DFT results

Crystal; Space group; Theory; Energy of formation [eV/atom]
Ca3Mg; P-6m2; BEEF-vdW; 0.04